Formula  Symmetry  Case  Method  Remark  Result
hafnium zirconate  Pc, monoclinic  diffusion of interstitial argon, an ordered alloy, path: the lowest for long-range travel along one line, charge 0  PBEsol  depends on the cell's size; a rival form or path lies close; not checked against measurements  migration volume (positive if pressure raises the barrier) -0.8 Å³; slope of the migration barrier with tensile biaxial strain in the (001) plane 116 meV/%; slope of the migration barrier with tensile strain under uniaxial stress along [100] 56 meV/%
4H-SiC  P63mc  N migration by the vacancy mechanism, path: the lowest for long-range travel within one plane, on C's site, paired with a vacancy of C, charge +2  PBEsol  a rival form or path lies close; the pair may not be bound; not checked against measurements  migration volume (positive if pressure raises the barrier) 3.4 Å³
wurtzite aluminium nitride  -  diffusion of the S(N)-V(N) complex, path: the lowest for long-range travel within one plane, charge +2  r2SCAN  the pair may not be bound; a rival form or path lies close; a doubtful electronic state; not checked against measurements  migration volume (positive if pressure raises the barrier) 2.5 Å³; slope of the migration barrier with tensile biaxial strain in the (001) plane -47 meV/%; slope of the migration barrier with tensile strain under uniaxial stress along [100] (minimum over orientations) -78 meV/%; slope of the migration barrier with tensile strain under uniaxial stress along [100] (maximum over orientations) 97 meV/%
carbon  Fd-3m, cubic  diffusion of interstitial nickel, path: the lowest for long-range travel, charge 0  r2SCAN  this method missed its lab check  migration volume (positive if pressure raises the barrier) -1.5 Å³; slope of the migration barrier with tensile biaxial strain in the (001) plane (minimum over orientations) 71 meV/%; slope of the migration barrier with tensile biaxial strain in the (001) plane (maximum over orientations) 79 meV/%; slope of the migration barrier with tensile strain under uniaxial stress along [110] (minimum over orientations) -124 meV/%; slope of the migration barrier with tensile strain under uniaxial stress along [110] (maximum over orientations) 194 meV/%
bixbyite diindium trioxide  -  diffusion of interstitial carbon, path: the lowest for long-range travel, charge +4  PBEsol  a rival form or path lies close; not checked against measurements  migration volume (positive if pressure raises the barrier) -1.4 Å³; slope of the migration barrier with tensile biaxial strain in the (001) plane (minimum over orientations) -67 meV/%; slope of the migration barrier with tensile biaxial strain in the (001) plane (maximum over orientations) 67 meV/%; slope of the migration barrier with tensile strain under uniaxial stress along [110] (minimum over orientations) -48 meV/%; slope of the migration barrier with tensile strain under uniaxial stress along [110] (maximum over orientations) 93 meV/%
c-elemental silicon  -  diffusion of interstitial calcium, path: the lowest for long-range travel, charge +2  PBEsol  the same calculation in r2SCAN missed its lab check  migration volume (positive if pressure raises the barrier) 3.3 Å³; slope of the migration barrier with tensile biaxial strain in the (001) plane -23 meV/%; slope of the migration barrier with tensile strain under uniaxial stress along [110] (minimum over orientations) -68 meV/%; slope of the migration barrier with tensile strain under uniaxial stress along [110] (maximum over orientations) 47 meV/%
molybdenum  Im-3m, cubic  diffusion of the Mg(Mo)-V(Mo) complex, path: the lowest for long-range travel  RPBE  a rival form or path lies close; the same calculation in PBEsol missed its lab check  migration volume (positive if pressure raises the barrier) 0.2 Å³; slope of the migration barrier with tensile biaxial strain in the (110) plane (minimum over orientations) -49 meV/%; slope of the migration barrier with tensile biaxial strain in the (110) plane (maximum over orientations) 53 meV/%; slope of the migration barrier with tensile strain under uniaxial stress along [100] (minimum over orientations) -4 meV/%; slope of the migration barrier with tensile strain under uniaxial stress along [100] (maximum over orientations) 5 meV/%
C54 TiSi2  Fddd  F migration by the interstitial mechanism, path: the lowest for long-range travel along one line  PBEsol  a rival form or path lies close; not checked against measurements  migration volume (positive if pressure raises the barrier) -0.3 Å³; slope of the migration barrier with tensile biaxial strain in the (001) plane 26 meV/%; slope of the migration barrier with tensile strain under uniaxial stress along [100] 45 meV/%
α-aluminum(III) oxide  R-3c, rhombohedral  diffusion of interstitial bromine, path: the lowest for long-range travel, charge +1  r2SCAN  a rival form or path lies close; not checked against measurements  migration volume (positive if pressure raises the barrier) -1.0 Å³; slope of the migration barrier with tensile biaxial strain in the (001) plane 222 meV/%; slope of the migration barrier with tensile strain under uniaxial stress along [100] (minimum over orientations) 1 meV/%; slope of the migration barrier with tensile strain under uniaxial stress along [100] (maximum over orientations) 224 meV/%
β-Ga2O3  C2/m  Ca migration by the interstitial mechanism, path: the lowest for long-range travel along one line, charge +2  PBEsol  a rival form or path lies close; not checked against measurements  migration volume (positive if pressure raises the barrier) 4.6 Å³; slope of the migration barrier with tensile biaxial strain in the (001) plane -182 meV/%; slope of the migration barrier with tensile strain under uniaxial stress along [100] -105 meV/%
CuAu-type InGaAs2  -  diffusion of interstitial germanium, an ordered alloy, path: the lowest for long-range travel within one plane, charge +2  r2SCAN  a rival form or path lies close; not checked against measurements  migration volume (positive if pressure raises the barrier) 3.1 Å³; slope of the migration barrier with tensile biaxial strain in the (001) plane -51 meV/%; slope of the migration barrier with tensile strain under uniaxial stress along [100] of the tetragonal cell (minimum over orientations) -89 meV/%; slope of the migration barrier with tensile strain under uniaxial stress along [100] of the tetragonal cell (maximum over orientations) 39 meV/%
cubic Y2O3  Ia-3  Ge migration by the vacancy mechanism, path: the lowest for long-range travel, on Y's site, paired with a vacancy of Y, charge -2  r2SCAN  a rival form or path lies close; not checked against measurements  migration volume (positive if pressure raises the barrier) -2.0 Å³; slope of the migration barrier with tensile biaxial strain in the (001) plane (minimum over orientations) -132 meV/%; slope of the migration barrier with tensile biaxial strain in the (001) plane (maximum over orientations) 137 meV/%; slope of the migration barrier with tensile strain under uniaxial stress along [110] (minimum over orientations) -79 meV/%; slope of the migration barrier with tensile strain under uniaxial stress along [110] (maximum over orientations) 77 meV/%
α-gallium mononitride  -  diffusion of interstitial oxygen, path: the lowest for long-range travel within one plane, charge 0  r2SCAN  a rival form or path lies close; not checked against measurements  migration volume (positive if pressure raises the barrier) -0.2 Å³; slope of the migration barrier with tensile biaxial strain in the (001) plane -135 meV/%; slope of the migration barrier with tensile strain under uniaxial stress along [100] (minimum over orientations) -59 meV/%; slope of the migration barrier with tensile strain under uniaxial stress along [100] (maximum over orientations) -18 meV/%
face-centered cubic elemental rhodium  -  diffusion of the Zn(Rh)-V(Rh) complex, path: the lowest for long-range travel  PBEsol  a rival form or path lies close; this method missed its lab check  migration volume (positive if pressure raises the barrier) 1.9 Å³; slope of the migration barrier with tensile biaxial strain in the (111) plane (minimum over orientations) -68 meV/%; slope of the migration barrier with tensile biaxial strain in the (111) plane (maximum over orientations) -41 meV/%; slope of the migration barrier with tensile strain under uniaxial stress along [100] (minimum over orientations) -114 meV/%; slope of the migration barrier with tensile strain under uniaxial stress along [100] (maximum over orientations) 36 meV/%
zinc-blende GaAs  F-43m  B migration by the interstitial mechanism, path: the lowest for long-range travel, charge +1  r2SCAN  a rival form or path lies close; this method missed its lab check  migration volume (positive if pressure raises the barrier) 1.8 Å³; slope of the migration barrier with tensile biaxial strain in the (001) plane (minimum over orientations) -51 meV/%; slope of the migration barrier with tensile biaxial strain in the (001) plane (maximum over orientations) 76 meV/%; slope of the migration barrier with tensile strain under uniaxial stress along [110] (minimum over orientations) -68 meV/%; slope of the migration barrier with tensile strain under uniaxial stress along [110] (maximum over orientations) 51 meV/%
rutile GeO2  P42/mnm  F migration by the vacancy mechanism, path: the lowest for long-range travel, on O's site, paired with a vacancy of O, charge +1  DD-r2SCAN  a rival form or path lies close; not checked against measurements  migration volume (positive if pressure raises the barrier) 13.7 Å³; slope of the migration barrier with tensile biaxial strain in the (001) plane -417 meV/%; slope of the migration barrier with tensile strain under uniaxial stress along [100] -109 meV/%